Calculated properties

Q: What does BEEF-vdW give for the (010) surface of Hg2Zn3S4Se (space group Cm) (5.9 Å film)?
A: The CBM depth below vacuum is 4.47 eV.

Q: What does GGA-PBEsol give for a neutral Ru-site vacancy (VRu) in Hf2Ru6C (space group Fm-3m, cubic) (periodic cell with 36 atoms)?
A: The average DOS within approximately ±0.4 eV of the Fermi level is 0.971 states/eV per atom.

Task: estimate the PET-OMat-S (machine-learned potential) result for substitutional Li on the Pb site (LiPb) (site 1 of 2) in MgPb4Se5 (space group C2/m, monoclinic) (1 out of 12).
Answer: substitutional energy -0.74 eV

Q: What does LDA+U give for a neutral Fe antisite on the Nb site (FeNb) in FeNbF6 (space group Fm-3m, cubic) (periodic cell with 32 atoms)?
A: The average DOS within approximately ±0.4 eV of the Fermi level is 0.550 states/eV per atom, the spin polarisation near the Fermi level is -67.34 %, the M_tot per cell is 18.97 μ_B and the maximum spin magnetic moment on a single atom is 4.260 μ_B.

Task: estimate the r²SCAN result for TaIrCuNi3 (space group R3m, rhombohedral).
Answer: cell volume per atom 12.1 Å³/atom

Task: estimate the CAM-B3LYP result for Na2MgCoF6 (space group R3, rhombohedral).
Answer: calculated band gap 8.71 eV

Task: estimate the HSE result for the (100) surface of Zr3CoGe2 (space group Pnma) (16.0 Å film).
Answer: vacuum work function 4.06 eV

Task: estimate the LDA result for Zn4Sb3PI4 (space group Cm, monoclinic).
Answer: mixing energy relative to ZnSbI and ZnPI in the Cmcm structure 2.582 meV per atom

Task: estimate the HISS result for MnGeO3(001) surface (space group C2/c, monoclinic) (d_slab = 7.7 Å) (remark: not the ground state).
Answer: net magnetic moment μ 1.00 μ_B/atom

Task: estimate the HSE12s result for Ag substituting for Ti in D022 TiAl3 (space group I4/mmm) (1 in 16).
Answer: average DOS within approximately ±0.4 eV of the Fermi level 0.338 states/eV per atom

Q: What does GGA-PBEsol give for Ba2TlPCl2(11-20) surface (space group P-6m2, hexagonal) (d_slab = 8.9 Å)?
A: The surface energy σ is 0.39 J/m^2.

Task: estimate the MACE-MPA-0 (machine-learned potential) result for Cs2ThH2S4(110) surface (space group P-1, triclinic) (d_slab = 13.1 Å).
Answer: surface energy σ 0.32 J/m^2

Q: What does HSE give for Fe6Ga(0001) surface (space group R-3m, rhombohedral) (d_slab = 5.7 Å) (remark: doubtful: it includes the strain energy of another functional's geometry)?
A: The surface energy σ is 2.59 J/m^2.

Task: estimate the GGA-PBEsol result for Ti2Pt2Co3Cu (space group Pm, monoclinic).
Answer: formation energy per atom -0.45 eV atom⁻¹

Q: What does HSE12s give for a neutral Y-site vacancy (VY) in YAgAl (space group P31m, trigonal) (periodic cell with 54 atoms)?
A: The average DOS within approximately ±0.4 eV of the Fermi level is 0.480 states/eV per atom.

Q: What does r²SCAN+D4 give for the (010) surface of Al5NAs4 (space group Cm) (3.8 Å film)?
A: The CBM depth below vacuum is 3.41 eV.

Q: What does vdW-DF3-opt2 give for a (10-10) film of Ti2Sn (about 8 Å thick, with Pb for the outermost Sn)?
A: The vacuum work function is 4.37 eV.

Task: estimate the LDA result for Pt5PdCu6 (space group P2/m).
Answer: average DOS within approximately ±0.4 eV of the Fermi level 1.048 states/eV per atom

Task: estimate the r²SCAN result for SrPdSb(11-20) surface (space group P-6m2, hexagonal) (d_slab = 11.3 Å).
Answer: average DOS within approximately ±0.2 eV of the Fermi level 0.589 states/eV per atom

Q: What does r²SCAN+SOC give for substitutional Hf on the Sn site (HfSn) in L12 Ni3Sn (space group Pm-3m, cubic) (1 out of 8)?
A: The average DOS within approximately ±0.4 eV of the Fermi level is 0.739 states/eV per atom.

Q: What does r²SCAN give for RhAsTe(010) surface (space group P2_1/c, monoclinic) (d_slab = 6.2 Å)?
A: The ionization potential (IP) is 4.79 eV.

Task: estimate the r²SCAN result for substitutional Mo on the vanadium site (Mo_V) in Nb2VAu2 (space group I4/mmm, tetragonal) (1 out of 5).
Answer: average DOS within approximately ±0.4 eV of the Fermi level 0.658 states/eV per atom

Task: estimate the r²SCAN result for neutral interstitial vanadium in VW4O12 (space group I4/mmm, tetragonal) (periodic cell with 34 atoms).
Answer: largest displacement of a host atom 0.384 angstrom

Q: What does GGA-PBEsol give for a (010)-cut slab of PtNi2 (roughly 11 Å in thickness, outermost Ni sites occupied by Fe)?
A: The net magnetic moment μ is 0.99 μ_B/atom.

Q: What does r²SCAN give for a neutral Pt vacancy (next to 4 Pd, 6 Pt and 2 Zn) in Pt5Pd2Zn (space group C2/m) (32-atom cell)?
A: The average outward relaxation of the first-neighbor shell around the defect is -0.047 angstrom and the largest displacement of a host atom is 0.097 angstrom.

Q: What does MS-B86bl give for CaMgPt2Al2(10-10) surface (space group P-3m1, trigonal) (d_slab = 11.4 Å) (remark: doubtful)?
A: The average DOS within approximately ±0.2 eV of the Fermi level is 0.483 states/eV per atom.

Q: What does r²SCAN give for TiCo2As2 (space group P-3m1, trigonal)?
A: The average DOS within approximately ±0.4 eV of the Fermi level is 0.788 states/eV per atom.

Q: What does r²SCAN+SOC give for substitutional In on the Mg site (InMg) (site 2 of 2) in ordered Ba2.5Ca0.5Mg2 (space group P4/mmm, tetragonal) (1 out of 16)?
A: The average DOS within approximately ±0.4 eV of the Fermi level is 0.996 states/eV per atom.

Q: What does r²SCAN+D3(BJ) give for ordered Hf0.25Ti0.75S0.5SeTe0.5 (space group Cm, monoclinic)?
A: The mixing energy relative to Hf2SSe2Te and Ti2SSe2Te in the Pm structure is 17.58 meV per atom.

Task: estimate the r²SCAN+rVV10 result for substitutional Zn on the Nb site (ZnNb) (7-fold site) in Nb5Se4 (space group I4/m, tetragonal) (1 out of 15).
Answer: average DOS within approximately ±0.4 eV of the Fermi level 0.462 states/eV per atom

Q: What does r²SCAN give for a neutral S vacancy (6-fold site) in a sheet of Sb2STe2 (40-atom cell) (remark: doubtful: the cells may differ in a second way, such as a distortion that only some of them made, so their differences needn't come from the stated change)?
A: The ionization potential (IP) is 5.38 eV.

Q: What does v2-sregTM give for a neutral Ir-site vacancy (VIr) (4-fold site) in Y2Ir3CoGa4 (space group P-4m2, tetragonal) (periodic cell with 30 atoms)?
A: The average DOS within approximately ±0.4 eV of the Fermi level is 0.577 states/eV per atom.